Simulation summary

Magnesium on the indium site in ordered In<sub>0.25</sub>Al<sub>0.75</sub>As (space group P-43m) (an ordered alloy) was studied in r2SCAN with HSE06 band edges + a hydrogenic model with r2SCAN's band mass (remark: this method missed its lab check), where its acceptor ionization energy (0/1-) equals 0.09 eV and its (0/1-) defect level below the bottom of the conduction band equals 2.06 eV.